Computed values

dissociative electron attachment to gas-phase SiH$_{2}$ClBr yielding SiHClBr⁻ + H
functional: B2GP-PLYP-D3(BJ)//ωB97X-D3(BJ)
remark: not checked against measurements
thermochemical threshold at 0 K: 1.38 eV

the reaction CHC* → C2* + H* on Ni-terminated δ-Ni2Si(100) (axes b < a < c)
functional: rev-vdW-DF2
C-H separation at the saddle point for the dissociating bond: 1.72 Å
TS imaginary mode frequency with a frozen slab (absolute value): 702 cm^-1
transition-state net Bader charge of the adsorbate: -1.19 e
ZPE difference between transition state and initial state: -0.12 eV

gas-phase dissociation Zn(iBu) → Zn + iBu
functional: ωB97M-V//ωB97X-D3(BJ)
remark: not checked against measurements
0 K bond dissociation energy: 0.51 eV

TiBr4 adsorbed on bare NiAl(110), coverage 1.08 per nm², intact
functional: vdW-DF2
shortest Ti(adsorbate)-Ni(surface) bond length: 2.36 Å

metal-ferroelectric-metal stack of (001)-oriented Pca2_1 Hf$_{0.5}$Zr$_{0.5}$O$_{2}$ and Si-terminated CoSi$_{2}$(001) at zero bias, 16 cation planes thick, ordered alloy, fluorite-type CoSi2 strained to fit the film, abrupt single-domain model, polarization counted from cubic fluorite
functional: r2SCAN+rVV10
remark: not checked against measurements
minimum principal strain of the electrode matched to the film (tensile positive): -5.1 %
higher principal epitaxial strain of the electrode on the film (tensile positive): -1.2 %

the reaction CH3CHNCH3* → CH3CNCH3* + H* on Al/Ir-terminated IrAl(110)
functional: optB88-vdW//rev-vdW-DF2
remark: not checked against measurements
reaction energy at infinite separation of the adsorbed species: -0.49 eV

gallium segregated at the Cu(111)∥Ru(0001) coincidence interface, one solute atom per 0.72 nm², matched at 13:12 surface cells, rotated by 16.1°, Ru strained by -2.7% and -2.7%
functional: r2SCAN
remark: not checked against measurements; an idealized interface, with no sites tried inside the Ru
segregation energy at the preferred site with respect to the substitutional position in bulk Cu (negative = exothermic): -0.31 eV

vacant O site in a stack of non-crystalline HfO$_{2}$ between TiN(001) contacts with 5.2×10¹⁴ more O atoms per cm², 2.1 Å from the electrode's outer plane at interface 2, at a site bonded to 2 Hf + 1 Ti, 8.6×10¹³ per cm²
functional: PBEsol
remark: one site in one model; includes another atom's leaving its site; includes a wider rearrangement of the stack; not checked against measurements
formation energy at the Fermi energy of the electrode, using the O$_{2}$ molecule as the chemical potential reference: 4.22 eV
gettering energy of this site's O into the electrode on an inner N site, the N moving towards the interface or into it (negative if exothermic): 4.53 eV
ΔE(O: this site → nearer interface), negative if favorable: 2.78 eV

α-cristobalite SiO2(101) with 4.9 single silanols per nm², reaction O-H* + MoOCl4 → O-MoCl4(OH)*, 1.63 nm² cell
functional: HSE06-D3(BJ)//r2SCAN+rVV10
remark: r2SCAN+rVV10 missed its lab check on barriers; a higher saddle may lie on the way
activation energy from the adsorbed state: 0.72 eV
transition-state level, with the zero of energy at the separated reactants: -0.28 eV

HfO2 [Pca21], vacancy of Hf next to a vacancy of O, charge -1, spin 1/2, on the O site with 3 Hf at a mean 2.10 Å, about C1 symmetry
functional: DD-PBE0 on HSE06 geometries
remark: this charge is never the stable one; the electron may be partly the host's own
integrated spin density summed over all Hf sites: -0.03 electrons
integrated spin density summed over all O sites: 1.03 electrons

amorphous InGaZnO4 (cooled at 3 K/ps), O atom (bonded to 2 Ga and 2 Zn; 3.24 Å from the defect) at interstitial H (charge -1; as a hydroxyl; nearest metals Ga at 2.6 Å, Ga at 2.6 Å, Zn at 3.1 Å, Zn at 3.1 Å and Zn at 3.2 Å)
functional: LAK on r2SCAN geometries
remark: such values missed their lab check; a learned potential made the glass; metals trap two of the electrons, and in HSE06 such forms are almost never as stable as charge +1; includes a lasting rearrangement of the glass
¹⁷O quadrupole coupling C_Q (eQV_zz/h): -3.01 MHz

H⁺ release from aqueous [Ni(C$_{3}$H$_{3}$O$_{4}$)(H$_{2}$O)$_{4}$]⁺ to form dissolved [Ni(C$_{3}$H$_{2}$O$_{4}$)(H$_{2}$O)$_{4}$], ligand, in any protonation state: malonate
functional: PBE0-D3(BJ)/SMD//B3LYP-D4 with 12 explicit outer waters
remark: the same calculation in ωB97M-V/SMD missed its lab check; the method's mean absolute error on like measurements is 2.2 log units
acid dissociation exponent at 25 °C: 2.6